Computed values

## gas-phase reaction AlH2(iPr-amd) → AlH(CH3CH(CH3)NC(CH2)NCH(CH3)CH3) + H2, iPr-amd: N,N'-diisopropylacetamidinate
PBE0-D3(BJ) results
magnitude of the imaginary frequency at the transition state: 560 1/cm
r(C···H) of the scissile bond in the transition structure: 1.692 Å
r(Al···H) of the scissile bond in the transition structure: 1.963 Å
H–H separation in the transition state for the incipient bond: 0.931 Å

## the gas-phase reaction Se(NMe2)2 + H2O → Se(NMe2)(OH) + HNMe2
ωB97M-V results
imaginary frequency of the transition state (absolute value): 156 1/cm
R_TS(O-H) for bond breaking: 2.111 Å
R_TS(Se-N) for bond breaking: 2.302 Å
length of the incipient N-H bond at the first-order saddle point: 1.020 Å
length of the incipient Se-O bond at the first-order saddle point: 2.065 Å

## gas-phase reaction GaMe2(OtBu) → GaMe2(OH) + Me2C=CH2
PBE0-D3(BJ) results
imaginary frequency of the transition state (absolute value): 1821 1/cm
R_TS(C-H) for bond breaking: 1.366 Å
R_TS(O-C) for bond breaking: 1.941 Å
length of the incipient O-H bond at the first-order saddle point: 1.260 Å

## gas-phase reaction SiH3(tBu) → SiH2 + isobutane
PBE0-D3(BJ) results
imaginary frequency of the transition state (absolute value): 1056 1/cm
R_TS(Si-H) for bond breaking: 1.489 Å
R_TS(Si-C) for bond breaking: 2.375 Å
length of the incipient C-H bond at the first-order saddle point: 1.607 Å

## gas-phase reaction SbH2(OiPr) → SbH2(OH) + propene
PBE0-D3(BJ) results
imaginary frequency of the transition state (absolute value): 1745 1/cm
R_TS(C-H) for bond breaking: 1.376 Å
R_TS(O-C) for bond breaking: 1.927 Å
length of the incipient O-H bond at the first-order saddle point: 1.253 Å

## gas-phase reaction Al(dmap)Cl2 → Al(CH3N(CH2)CH3)Cl2 + CH3CHO, dmap: 1-dimethylamino-2-propoxide
PBE0-D3(BJ) results
magnitude of the imaginary frequency at the transition state: 160 1/cm
C–C distance at the transition state (breaking bond): 2.563 Å
r(Al···O) of the scissile bond in the transition structure: 1.96 Å
transition-state Al–C distance for the bond being formed: 2.024 Å

## gas-phase reaction SiMe3(OEt) + NH3 → SiMe3(NH2) + EtOH
PBE0-D3(BJ) results
imaginary frequency of the transition state (absolute value): 656 1/cm
R_TS(N-H) for bond breaking: 1.163 Å
R_TS(Si-O) for bond breaking: 2.153 Å
length of the incipient O-H bond at the first-order saddle point: 1.316 Å
length of the incipient Si-N bond at the first-order saddle point: 1.892 Å

## the gas-phase reaction BF3 + H2S → BF2(SH) + HF
PBE0-D3(BJ) results
imaginary frequency of the transition state (absolute value): 899 1/cm
R_TS(S-H) for bond breaking: 1.672 Å
R_TS(B-F) for bond breaking: 1.607 Å
length of the incipient F-H bond at the first-order saddle point: 1.134 Å
length of the incipient B-S bond at the first-order saddle point: 1.994 Å

## gas-phase reaction RhCl(PF3)2 + H2 → RhH(PF3)2 + HCl
ωB97M-V results
imaginary frequency of the transition state (absolute value): 178 1/cm
H-H distance of the breaking bond at the TS: 1.477 Å
R_TS(Rh-Cl) for bond breaking: 2.485 Å
length of the incipient Cl-H bond at the first-order saddle point: 1.388 Å
length of the incipient Rh-H bond at the first-order saddle point: 1.636 Å

## the gas-phase reaction RhI3 + NH3 → RhI2(NH2) + HI
PBE0-D3(BJ) results
imaginary frequency of the transition state (absolute value): 396 1/cm
R_TS(N-H) for bond breaking: 2.050 Å
R_TS(Rh-I) for bond breaking: 2.746 Å
length of the incipient I-H bond at the first-order saddle point: 1.647 Å
length of the incipient Rh-N bond at the first-order saddle point: 1.942 Å

## the gas-phase reaction VBr4 + H2O → VBr3(OH) + HBr
PBE0-D3(BJ) results
imaginary frequency of the transition state (absolute value): 761 1/cm
R_TS(O-H) for bond breaking: 1.306 Å
R_TS(V-Br) for bond breaking: 2.917 Å
length of the incipient Br-H bond at the first-order saddle point: 1.598 Å
length of the incipient V-O bond at the first-order saddle point: 1.842 Å

## gas-phase reaction TiMe4 + H2O → TiMe3(OH) + CH4
PBE0-D3(BJ) results
imaginary frequency of the transition state (absolute value): 996 1/cm
R_TS(O-H) for bond breaking: 1.148 Å
R_TS(Ti-C) for bond breaking: 2.304 Å
length of the incipient C-H bond at the first-order saddle point: 1.473 Å
length of the incipient Ti-O bond at the first-order saddle point: 2.070 Å

## the gas-phase reaction In(tBu)Cl2 → InHCl2 + Me2C=CH2
PBE0-D3(BJ) results
imaginary frequency of the transition state (absolute value): 1074 1/cm
R_TS(C-H) for bond breaking: 1.660 Å
R_TS(In-C) for bond breaking: 2.291 Å
length of the incipient In-H bond at the first-order saddle point: 1.865 Å

## gas-phase reaction Si(NEtMe)(OMe)3 → Si(NHMe)(OMe)3 + C2H4
PBE0-D3(BJ) results
imaginary frequency of the transition state (absolute value): 807 1/cm
R_TS(C-H) for bond breaking: 1.770 Å
R_TS(N-C) for bond breaking: 1.578 Å
length of the incipient N-H bond at the first-order saddle point: 1.123 Å

## gas-phase reaction Ti(OMe)4 + H2S → Ti(OMe)3(SH) + MeOH
PBE0-D3(BJ) results
imaginary frequency of the transition state (absolute value): 849 1/cm
R_TS(S-H) for bond breaking: 1.585 Å
R_TS(Ti-O) for bond breaking: 1.958 Å
length of the incipient O-H bond at the first-order saddle point: 1.248 Å
length of the incipient Ti-S bond at the first-order saddle point: 2.877 Å

## the gas-phase reaction CH3OH → HCHO + H2
PBE0-D3(BJ) results
magnitude of the imaginary frequency at the transition state: 2040 1/cm
r(C···H) of the scissile bond in the transition structure: 1.414 Å
r(O···H) of the scissile bond in the transition structure: 1.429 Å
H–H separation in the transition state for the incipient bond: 0.979 Å

## the gas-phase reaction Mo(NtBu)2(OiPr)2 → Mo(NtBu)2(OH)(OiPr) + propene
PBE0-D3(BJ) results
imaginary frequency of the transition state (absolute value): 1529 1/cm
R_TS(C-H) for bond breaking: 1.276 Å
R_TS(O-C) for bond breaking: 2.122 Å
length of the incipient O-H bond at the first-order saddle point: 1.392 Å

## gas-phase reaction WH6 + NH3 → WH5(NH2) + H2
PBE0-D3(BJ) results
imaginary frequency of the transition state (absolute value): 1395 1/cm
R_TS(N-H) for bond breaking: 1.276 Å
R_TS(W-H) for bond breaking: 1.869 Å
H···H separation in the TS geometry for the nascent bond: 1.081 Å
length of the incipient W-N bond at the first-order saddle point: 2.086 Å

## gas-phase reaction AlH2(CH3) → AlH + CH4
PBE0-D3(BJ) results
magnitude of the imaginary frequency at the transition state: 1316 1/cm
r(Al···C) of the scissile bond in the transition structure: 2.245 Å
r(Al···H) of the scissile bond in the transition structure: 1.576 Å
transition-state C–H distance for the bond being formed: 1.718 Å

## gas-phase reaction Hf(OtBu)4 → Hf(OH)(OtBu)3 + Me2C=CH2
PBE0-D3(BJ) results
imaginary frequency of the transition state (absolute value): 1486 1/cm
R_TS(C-H) for bond breaking: 1.245 Å
R_TS(O-C) for bond breaking: 2.177 Å
length of the incipient O-H bond at the first-order saddle point: 1.433 Å

## the gas-phase reaction Zn(OMe)2 → ZnH(OMe) + HCHO
PBE0-D3(BJ) results
imaginary frequency of the transition state (absolute value): 515 1/cm
R_TS(C-H) for bond breaking: 1.653 Å
R_TS(Zn-O) for bond breaking: 2.049 Å
length of the incipient Zn-H bond at the first-order saddle point: 1.618 Å

## gas-phase reaction WCl4 + H2 → WHCl3 + HCl
PBE0-D3(BJ) results
imaginary frequency of the transition state (absolute value): 453 1/cm
H-H distance of the breaking bond at the TS: 1.036 Å
R_TS(W-Cl) for bond breaking: 2.545 Å
length of the incipient Cl-H bond at the first-order saddle point: 1.609 Å
length of the incipient W-H bond at the first-order saddle point: 1.770 Å

## gas-phase reaction Al(CH3CH(CH3)O)(C2H5)2 → Al(C2H5)2(CH3) + CH3CHO
PBE0-D3(BJ) results
magnitude of the imaginary frequency at the transition state: 240 1/cm
C–C distance at the transition state (breaking bond): 2.354 Å
r(Al···O) of the scissile bond in the transition structure: 1.898 Å
transition-state Al–C distance for the bond being formed: 2.083 Å

## gas-phase reaction SnCl3(NHtBu) → SnCl3(NH2) + Me2C=CH2
PBE0-D3(BJ) results
imaginary frequency of the transition state (absolute value): 1325 1/cm
R_TS(C-H) for bond breaking: 1.242 Å
R_TS(N-C) for bond breaking: 2.330 Å
length of the incipient N-H bond at the first-order saddle point: 1.523 Å

## gas-phase reaction Al(N(CH3)2)(C2H5)2 → AlH(C2H5)2 + CH3NCH2
PBE0-D3(BJ) results
magnitude of the imaginary frequency at the transition state: 405 1/cm
r(C···H) of the scissile bond in the transition structure: 1.891 Å
r(Al···N) of the scissile bond in the transition structure: 2.019 Å
transition-state Al–H distance for the bond being formed: 1.696 Å

## gas-phase reaction In(NMe2)3 → InH(NMe2)2 + MeN=CH2
PBE0-D3(BJ) results
imaginary frequency of the transition state (absolute value): 822 1/cm
R_TS(C-H) for bond breaking: 1.633 Å
R_TS(In-N) for bond breaking: 2.270 Å
length of the incipient In-H bond at the first-order saddle point: 1.931 Å

## gas-phase reaction Zr(N(CH3)2)4 → ZrH(N(CH3)2)3 + CH3NCH2
PBE0-D3(BJ) results
magnitude of the imaginary frequency at the transition state: 149 1/cm
r(C···H) of the scissile bond in the transition structure: 2.331 Å
r(Zr···N) of the scissile bond in the transition structure: 2.444 Å
transition-state Zr–H distance for the bond being formed: 1.94 Å

## the gas-phase reaction SiH2(NHtBu)2 + NH3 → SiH(NH2)(NHtBu)2 + H2
PBE0-D3(BJ) results
imaginary frequency of the transition state (absolute value): 1329 1/cm
R_TS(N-H) for bond breaking: 1.230 Å
R_TS(Si-H) for bond breaking: 1.912 Å
H···H separation in the TS geometry for the nascent bond: 1.121 Å
length of the incipient Si-N bond at the first-order saddle point: 1.866 Å

## gas-phase reaction SiCl4 + H2S → SiCl3(SH) + HCl
PBE0-D3(BJ) results
imaginary frequency of the transition state (absolute value): 488 1/cm
R_TS(S-H) for bond breaking: 1.485 Å
R_TS(Si-Cl) for bond breaking: 2.487 Å
length of the incipient Cl-H bond at the first-order saddle point: 1.722 Å
length of the incipient Si-S bond at the first-order saddle point: 2.290 Å

## gas-phase reaction MoO(OtBu)4 → MoO(OH)(OtBu)3 + Me2C=CH2
PBE0-D3(BJ) results
imaginary frequency of the transition state (absolute value): 418 1/cm
R_TS(C-H) for bond breaking: 1.168 Å
R_TS(O-C) for bond breaking: 2.891 Å
length of the incipient O-H bond at the first-order saddle point: 1.660 Å

## gas-phase reaction SiMe3(OEt) + NH3 → SiMe2(NH2)(OEt) + CH4
PBE0-D3(BJ) results
imaginary frequency of the transition state (absolute value): 1089 1/cm
R_TS(N-H) for bond breaking: 1.155 Å
R_TS(Si-C) for bond breaking: 2.422 Å
length of the incipient C-H bond at the first-order saddle point: 1.567 Å
length of the incipient Si-N bond at the first-order saddle point: 1.866 Å

## gas-phase reaction Cr(acac)3 + H2O → Cr(OH)(acac)2 + Hacac, acac: acetylacetonato
PBE0-D3(BJ) results
imaginary frequency of the transition state (absolute value): 618 1/cm
R_TS(O-H) for bond breaking: 1.417 Å
R_TS(Cr-O) for bond breaking: 2.113 Å
length of the incipient O-H bond at the first-order saddle point: 1.100 Å
length of the incipient Cr-O bond at the first-order saddle point: 1.919 Å